Computed values

We ran PBEsol on orthorhombic Hg3Se2SnTe2 (space group Fmm2, No. 42) (same cell size and shape as SnPb3Se2Te2) and found that its lowest optical phonon at the zone centre (negative if imaginary) is -38.11 cm⁻¹.
We ran TM on MoPt3 (space group Pm-3m) (on the lattice of CrPt3) and found that its density of states within about 0.2 eV of the Fermi level is 0.976 states/eV per atom, its mean Fermi velocity is 3.420 10⁵ m/s, its spin polarisation near the Fermi level is 20.76 % and its largest spin moment on one atom is 1.298 μB.
When monoclinic PbS4Sn2Zn (space group Cm, No. 8) (biaxially strained by +1.5% in the (100) plane) is calculated with PBEsol (remark: doubtful), the static permittivity is 34.0.
When tetragonal ordered Mo2Si0.25Ge0.75 (space group P422, No. 89) is calculated with r²SCAN, the lattice constant a is 6.005 Å, the lattice constant c is 5.016 Å, the density is 9.306 g/cm³ and the mean distance to the nearest neighbour is 2.547 Å.
We ran mBEEF on monoclinic GaI4NaRb2 (space group P2/m, No. 10) (external pressure of 4 GPa) and found that its theoretical smallest direct gap is 3.524 eV.
When monoclinic CaMgSe3Sr (space group C2/c, No. 15) is calculated with PET-OMat-S (machine-learned potential), the energy of formation is -1.72 eV per atom.
We ran PET-MAD-S 1.6 (machine-learned potential) on orthorhombic Fr2K6SeTe3 (space group Fmm2, No. 42) and found that its bulk modulus is 13 GPa.
When trigonal NNbV (space group P31m, No. 157) is calculated with vdW-DF-cx (remark: doubtful: it includes the strain energy of another functional's geometry), the energy of formation is -1.19 eV per atom.
We ran SevenNet-0+D3(BJ) (machine-learned potential) on Hf2SnGeO8 (space group C222) and found that its energy of formation is -2.60 eV per atom.
When L12 Ni3Pt (space group Pm-3m, No. 221) is calculated with HSE06, the theoretical band gap is 0.00 eV.
We ran HSE06 on cubic ordered Ta0.5Nb0.5Cr2 (space group F-43m, No. 216) and found that its bulk modulus is 269 GPa.
We ran HSE06 on monoclinic AgInO8Se2 (space group C2/m, No. 12) (remark: doubtful: two programs disagree under PBEsol) and found that its theoretical band gap is 2.96 eV.
We ran AM05 on tetragonal Mg2NiPd (space group P4/mmm, No. 123) (remark: doubtful) and found that its mean Fermi velocity is 5.701 10⁵ m/s.
We ran BEEF-vdW on tetragonal Ag5CaIn (space group I-4m2, No. 119) and found that its density of states within about 0.2 eV of the Fermi level is 0.378 states/eV per atom.
When tetragonal CdKLiS2 (space group I-4m2, No. 119) is calculated with PBEsol, the energy of formation is -1.05 eV per atom.
We ran PBEsol on orthorhombic Ag2Au5Cd (space group Immm, No. 71) and found that its energy of formation is -0.10 eV per atom.
We ran HSE06 on orthorhombic Cd2HgSSe3Zn (space group Pmm2, No. 25) and found that its energy of formation is -0.67 eV per atom.
When orthorhombic ordered Ga0.5Al0.5Sb (space group Pmm2, No. 25) is calculated with LDA, the theoretical band gap is 0.67 eV.
We ran PBEsol on monoclinic AgLaSe2 (space group P2/m, No. 10) and found that its bulk modulus is 48 GPa.
When triclinic CaGaInS2Te2 (space group P1, No. 1) is calculated with PBEsol, the lowest optical phonon at the zone centre (negative if imaginary) is 56.11 cm⁻¹, the mean electronic relative permittivity is 7.422 and the long-wavelength refractive index (mean over directions) is 2.724.
We ran r²SCAN on cubic AgInZr6 (space group Pm-3, No. 200) and found that its density is 7.325 g/cm³, its mean distance to the nearest neighbour is 2.851 Å, its lattice constant a is 5.589 Å and its mean distance from the Ag site to its 12 nearest neighbours is 3.116 Å.
When monoclinic Ag2CdGeS3Se (space group Cm, No. 8) is calculated with HSE06, the theoretical band gap is 1.42 eV.
We ran PBEsol on tetragonal BeGe2MgP4 (space group I-4, No. 82) (biaxially strained by -3.6% in the (001) plane) and found that its volume is 18.8 Å³ per atom.
We ran LDA on rhombohedral CuNi2PdSc4 (space group R-3m, No. 166) (under +3% shear between [0001] and [1-100]) and found that its density of states within about 0.2 eV of the Fermi level is 0.690 states/eV per atom.